DFT results

r2SCAN predicts that triclinic ordered Mg0.5Zn0.5H2SeO5 (space group P-1) (remark: doubtful: it includes the strain energy of another functional's geometry) has an enthalpy of mixing ΔH_mix from the C2/c end members MgH2SeO5 and ZnH2SeO5 of -0.317 meV atom⁻¹.